First-principles data

formula & symmetry & case & theory & remark & work function [eV] \\
\hline
hexagonal Nb2RuCo3(10-10) surface & P6_3/mmc & 4.1 Å film & GGA-PBEsol & - & 4.19 \\
MgFeIr2 & Fm-3m & (110) surface, 6.4 Å film & MVS & doubtful & 4.38 \\
triclinic Nb4Ru5Ir(001) surface & P-1 & 12.2 Å film & r²SCAN & - & 4.00 \\
LaRhBN & P4/nmm & (001) surface, 22.4 Å film & r²SCAN & - & 1.78 \\